CdHg3Zn2Te6 in P3m1, neutral Hg vacancy (site 1 of 3), 36-atom cell by optB86b-vdW (remark: doubtful) -> total spin moment m_s of the cell 0.432 μ_B, highest spin moment of any atom 0.051 μ_B
hexagonal La2O3 in P-3m1, Ba substituting for La, 1 in 12 by WC -> total spin moment m_s of the cell 0.991 μ_B, highest spin moment of any atom 0.089 μ_B